DFT results

PBEsol predicts that rhombohedral AlO$_6$Y$_3$ (R3, no. 146) (fixed In$_3$AlO$_6$ cell) has an average nearest-neighbor distance of 1.966 Å and an average nearest-neighbor distance at the 6-coordinate Y site of 2.225 Å.